When Zr₅Ge₂Te₂ (Cmce, #64) is calculated with r2SCAN meta-GGA, the unscreened free-carrier plasma energy ħω_p is 1.51 eV, the lowest unscreened intraband plasma energy over electric-field directions is 1.29 eV, the first (lowest) plasmon energy is 17.86 eV, the solar absorptivity of the opaque material is 47 %, the T_lum (film thickness 10 nm) is 33 % and the energy width ΔE of the hyperbolic window is 0.00 eV.

We ran r2SCAN meta-GGA on Y₃Cu₂Au (P3̄m1, #164) and found that its unscreened free-carrier plasma energy ħω_p is 4.40 eV, its lowest unscreened intraband plasma energy over electric-field directions is 4.31 eV, its first (lowest) plasmon energy is 12.04 eV, its plasmonic quality factor −ε1/ε2 at 633 nm is 0.70, its solar absorptivity of the opaque material is 38 % and its T_lum (film thickness 10 nm) is 55 %.

We ran r2SCAN meta-GGA on BaAgGa2Ge (Imm2) and found that its unscreened free-carrier plasma energy ħω_p is 3.94 eV, its lowest unscreened intraband plasma energy over electric-field directions is 3.25 eV, its first (lowest) plasmon energy is 11.95 eV, its solar absorptivity of the opaque material is 44 %, its T_lum (film thickness 10 nm) is 19 % and its energy width ΔE of the hyperbolic window is 0.00 eV.

We ran r2SCAN meta-GGA on ScMgIn (P6̄2m, #189) and found that its unscreened free-carrier plasma energy ħω_p is 1.76 eV, its lowest unscreened intraband plasma energy over electric-field directions is 1.50 eV, its first (lowest) plasmon energy is 12.41 eV, its plasmonic quality factor −ε1/ε2 at 633 nm is 0.29, its solar absorptivity of the opaque material is 41 % and its T_lum (film thickness 10 nm) is 24 %.

We ran r2SCAN meta-GGA on Ru₂WAl (P4/mmm, #123) and found that its unscreened free-carrier plasma energy ħω_p is 5.65 eV, its lowest unscreened intraband plasma energy over electric-field directions is 2.72 eV, its solar absorptivity of the opaque material is 44 %, its T_lum (film thickness 10 nm) is 19 %, its energy width ΔE of the hyperbolic window is 0.32 eV and its average interband contribution to Im(ε) in the 800–2500 nm range is 12.

We ran r2SCAN meta-GGA on Fe₄CoRh₃ (P4/mmm, #123) and found that its unscreened free-carrier plasma energy ħω_p is 5.35 eV, its lowest unscreened intraband plasma energy over electric-field directions is 5.17 eV, its solar absorptivity of the opaque material is 41 %, its T_lum (film thickness 10 nm) is 17 %, its energy width ΔE of the hyperbolic window is 0.00 eV and its average interband contribution to Im(ε) in the 800–2500 nm range is 23.

When AgAuIn (P4/nmm) is calculated with r2SCAN meta-GGA, the unscreened free-carrier plasma energy ħω_p is 8.13 eV, the lowest unscreened intraband plasma energy over electric-field directions is 6.77 eV, the first (lowest) plasmon energy is 9.13 eV, the plasmonic quality factor −ε1/ε2 at 633 nm is 1.7, the solar absorptivity of the opaque material is 20 % and the T_lum (film thickness 10 nm) is 31 %.

When ZrFe₄B (P6/mmm, #191) is calculated with r2SCAN meta-GGA, the unscreened free-carrier plasma energy ħω_p is 3.76 eV, the lowest unscreened intraband plasma energy over electric-field directions is 3.46 eV, the first (lowest) plasmon energy is 9.53 eV, the plasmonic quality factor −ε1/ε2 at 633 nm is 0.04, the solar absorptivity of the opaque material is 39 % and the T_lum (film thickness 10 nm) is 20 %.

When YTi₂Pd₈ (C2/m, #12) is calculated with r2SCAN meta-GGA, the unscreened free-carrier plasma energy ħω_p is 2.69 eV, the lowest unscreened intraband plasma energy over electric-field directions is 2.32 eV, the first (lowest) plasmon energy is 9.85 eV, the solar absorptivity of the opaque material is 44 %, the T_lum (film thickness 10 nm) is 19 % and the energy width ΔE of the hyperbolic window is 0.00 eV.

When YPt3B (P4mm) is calculated with r2SCAN meta-GGA, the unscreened free-carrier plasma energy ħω_p is 4.25 eV, the lowest unscreened intraband plasma energy over electric-field directions is 4.09 eV, the first (lowest) plasmon energy is 13.42 eV, the plasmonic quality factor −ε1/ε2 at 633 nm is 0.02, the solar absorptivity of the opaque material is 40 % and the T_lum (film thickness 10 nm) is 15 %.

When Ba₂Mg₂Zn₁₅ (R3̄m, #166) is calculated with r2SCAN meta-GGA, the unscreened free-carrier plasma energy ħω_p is 3.78 eV, the first (lowest) plasmon energy is 11.12 eV, the plasmonic quality factor −ε1/ε2 at 633 nm is 0.70, the solar absorptivity of the opaque material is 26 %, the T_lum (film thickness 10 nm) is 15 % and the energy width ΔE of the hyperbolic window is 0.00 eV.

When Ca4Ni3Bi8 (P-4m2) is calculated with r²SCAN+rVV10, the unscreened free-carrier plasma energy ħω_p is 4.85 eV, the lowest unscreened intraband plasma energy over electric-field directions is 1.50 eV, the first (lowest) plasmon energy is 13.84 eV, the plasmonic quality factor −ε1/ε2 at 633 nm is 1.1, the solar absorptivity of the opaque material is 34 % and the T_lum (film thickness 10 nm) is 48 %.